First-principles data

| Formula | Space group | Theory | Isotropic shear modulus μ (Hill approximation) [GPa] | E_VRH [GPa] | C11 [GPa] | C12 [GPa] | C44 [GPa] | Hill-averaged Poisson ratio |
|---|---|---|---|---|---|---|---|---|
| RuPtAgGa | F4̄3m, no. 216 | PET-OMAD-S (machine-learned potential) | 47.12 | 130.9 | 232.7 | 180.3 | 69.81 | 0.390 |